O4SnTi (I4_1md) by r²SCAN+rVV10 => density 5.70 g/cc, energy relative to the most stable decomposition products 46 meV per atom, E_coh 5.92 eV atom⁻¹
YAu2Si2 (I4/mmm) by PBEsol => density 9.94 g/cc, energy relative to the most stable decomposition products -21 meV per atom, Fermi-level density of states 0.24 per eV per atom
B33 PdZr by revTPSS => density 8.84 g/cc, Fermi-level density of states 0.72 per eV per atom
AuF5Zn (P-1) by r2SCAN => density 6.09 g/cc, energy relative to the most stable decomposition products 11 meV per atom, E_coh 3.11 eV atom⁻¹
LiGe2Te3 (C2/m) by r²SCAN+rVV10 => density 5.22 g/cc, energy relative to the most stable decomposition products 46 meV per atom, E_coh 3.18 eV atom⁻¹
BeCu4Lu (R3m) by r2SCAN => density 9.27 g/cc, energy relative to the most stable decomposition products 13 meV per atom, E_coh 4.15 eV atom⁻¹, Fermi-level density of states 0.39 per eV per atom
tetragonal Fe2B (I4/mcm) by r2SCAN => density 7.41 g/cc, energy relative to the most stable decomposition products -28 meV per atom, E_coh 5.42 eV atom⁻¹, Fermi-level density of states 0.51 per eV per atom; vs observed: density 7.3 g/cm³ (tetragonal)
Ca2PrZn (I4/mmm) by r²SCAN+rVV10 => density 3.65 g/cc, energy relative to the most stable decomposition products 12 meV per atom, Fermi-level density of states 0.69 per eV per atom
rhombohedral Sb2Te3 (R-3m), no spin by r²SCAN+D4 => density 6.28 g/cc; vs observed: Sb2Te3 (R-3m): density 6.44 g/cm³ (298 K)
wurtzite BeSe (P63mc) by r2SCAN => density 4.24 g/cc, energy relative to the most stable decomposition products 7 meV per atom, E_coh 4.09 eV atom⁻¹; vs observed: BeSe (F-43m): cohesive energy 725 kJ/mol (heats of formation); BeSe (sphalerite, F-43m): density 4.315 g/cm³
Al6Pd5 (Immm) by r2SCAN => density 7.02 g/cc, energy relative to the most stable decomposition products 43 meV per atom, E_coh 4.65 eV atom⁻¹, Fermi-level density of states 0.30 per eV per atom
Ba2Cu2ZrS5 (C2/m) by r2SCAN => density 4.86 g/cc, energy relative to the most stable decomposition products -43 meV per atom, E_coh 4.91 eV atom⁻¹
C2MgMnO6 (R-3) by r²SCAN+U => density 3.38 g/cc, energy relative to the most stable decomposition products -1 meV per atom
S2Sc5Si2 (Cmce) by r2SCAN => density 3.51 g/cc, energy relative to the most stable decomposition products 78 meV per atom, E_coh 5.26 eV atom⁻¹, Fermi-level density of states 0.66 per eV per atom
CdS (P6_3mc) by r2SCAN => density 4.73 g/cc, energy relative to the most stable decomposition products -416 meV per atom, E_coh 2.81 eV atom⁻¹; vs observed: CdS (greenockite, P63mc): density 4.8 g/cm³ (specific gravity of mineral); CdS (phase not stated): cohesive energy 128 kcal/mol (atomization energy per formula unit)
AgBHg2S4 (Pmn2_1) by r2SCAN => density 6.46 g/cc, energy relative to the most stable decomposition products 29 meV per atom, E_coh 3.00 eV atom⁻¹
2H-S2Sn (P-3m1) by r²SCAN+rVV10 => density 4.39 g/cc, energy relative to the most stable decomposition products -86 meV per atom, E_coh 3.73 eV atom⁻¹; vs observed: density 4.5 g/cm³ (hexagonal), cohesive energy 3.49 eV per atom (heats of formation)
CuMgGaSe3 (Cm) by r²SCAN+rVV10 => density 4.74 g/cc, energy relative to the most stable decomposition products 42 meV per atom, E_coh 3.67 eV atom⁻¹
CIPS (CuInP2S6) by r²SCAN+rVV10 => density 3.41 g/cc, energy relative to the most stable decomposition products 1 meV per atom, E_coh 3.69 eV atom⁻¹
Ge3Ru2Sc3 (Cmcm) by r2SCAN => density 6.52 g/cc, energy relative to the most stable decomposition products 48 meV per atom, E_coh 5.35 eV atom⁻¹, Fermi-level density of states 0.37 per eV per atom
BiMg2Na3O6 (C2/m) by r²SCAN+rVV10 => density 5.14 g/cc, energy relative to the most stable decomposition products -16 meV per atom, E_coh 4.30 eV atom⁻¹
t-HfO2 by r²SCAN+rVV10 => density 10.61 g/cc, energy relative to the most stable decomposition products 41 meV per atom, E_coh 7.95 eV atom⁻¹; vs observed: HfO2 (phase not stated): density 10.2 g/cm³, cohesive energy 7.98 eV per atom (atomization enthalpy at 298 K, from measured heats, thermochemical cycle)
alpha-Gd by r2SCAN => density 7.71 g/cc, energy relative to the most stable decomposition products 0 meV per atom, E_coh 4.02 eV atom⁻¹; vs observed: density 7.89 g/cm³ (hexagonal, 298 K), cohesive energy 400 kJ/mol (0 K)
Sc8InS4 (I4/m) by r2SCAN => density 3.72 g/cc, energy relative to the most stable decomposition products 81 meV per atom, E_coh 4.92 eV atom⁻¹, Fermi-level density of states 0.38 per eV per atom
Ca2O4Zr (Pbca) by r2SCAN => density 4.01 g/cc, energy relative to the most stable decomposition products 43 meV per atom, E_coh 6.48 eV atom⁻¹
PbSi3Te4 (R3m) by r²SCAN+rVV10 => density 5.75 g/cc, energy relative to the most stable decomposition products 318 meV per atom, E_coh 3.31 eV atom⁻¹
W3Mn20C6 (R-3m) by r2SCAN => density 9.15 g/cc, energy relative to the most stable decomposition products 167 meV per atom, E_coh 4.54 eV atom⁻¹, Fermi-level density of states 0.61 per eV per atom
C2CdO4 (P2_1/c) by r²SCAN+rVV10 => density 4.16 g/cc, energy relative to the most stable decomposition products 88 meV per atom, E_coh 5.33 eV atom⁻¹
Cu2LaMg (P6_3/mmc) by r2SCAN => density 5.78 g/cc, energy relative to the most stable decomposition products 29 meV per atom, E_coh 3.51 eV atom⁻¹, Fermi-level density of states 0.74 per eV per atom
InPd2Zr2 (P4/mbm) by r2SCAN => density 8.77 g/cc, energy relative to the most stable decomposition products 9 meV per atom, E_coh 5.11 eV atom⁻¹, Fermi-level density of states 0.54 per eV per atom
YO (Fm-3m) by r2SCAN => density 6.32 g/cc, energy relative to the most stable decomposition products 233 meV per atom, E_coh 6.47 eV atom⁻¹, Fermi-level density of states 0.39 per eV per atom
MgHg2CdSe4 (I-42m) by r²SCAN+rVV10 => density 6.32 g/cc, energy relative to the most stable decomposition products 28 meV per atom, E_coh 2.58 eV atom⁻¹